Task: estimate the PBEsol result for rhombohedral InGaS3 (space group R3c, #161).
Answer: elastic constant C13 53.86 GPa, elastic constant C33 128.1 GPa, elastic constant C44 19.55 GPa, Poisson's ratio (Voigt–Reuss–Hill average) 0.358, aggregate compressional wave velocity V_P 5.124 km/s and speed of sound (shear waves, polycrystal) 2.407 km/s

Task: estimate the PBE result for Al4P3As (space group R3m).
Answer: elastic constant C13 39.56 GPa, elastic constant C33 156.5 GPa, elastic constant C44 39.85 GPa, Poisson's ratio (Voigt–Reuss–Hill average) 0.259, Vickers hardness (empirical model) 6.824 GPa and aggregate compressional wave velocity V_P 7.221 km/s